{"compound": "fluorinated monoclinic HfO2(001), with 7.6 bridging F per nm²", "system": "C atom (in C6H15O3Si; bonded to 3 H and C; one of 3 alike) of reacted Si(OEt)4 (split into C6H15O3Si (on Hf and O) and C2H5O (on Hf)), coverage 0.95 per nm²", "method": "PBEsol ΔSCF on r²SCAN+rVV10 geometries", "remark": "its lab check passed, but had no case like this; one of several forms of this termination; the surface is metastable, as it has a lower form; other products may be lower", "core-level C 1s binding energy (from the vacuum level of the adsorbate-free surface, calibrated to one measured line) [eV]": 290.75}
{"compound": "α-cristobalite SiO2(101) with 4.9 single silanols per nm²", "system": "band of the O-H stretch of weakly hydrogen-bonded OH bonded to Si (the lower in wavenumber of 2 such; one mode per cell) at the reacting site before the step O-H* + HfCp(NMe2)3 → O-Hf(NMe2)3* + CpH, 1.6 nm² cell", "method": "rev-vdW-DF2", "remark": "such values missed their lab check in r2SCAN+rVV10", "harmonic wavenumber [cm-1]": 3540}